DFT results

We ran PBEsol on Ru$_2$PtCuAl$_2$ (space group C2, monoclinic) and found that its enthalpy of formation is -0.36 eV atom⁻¹.